(170)-oriented Ba₄Zn₅As₄O₃ surface [C222₁] by r²SCAN+rVV10 => ionisation energy 3.6 eV
Li₂PaCl₆ [P-31c] by r²SCAN+rVV10 (remark: the magnetic order is undecided) => total magnetic moment per atom 0.1 μB per atom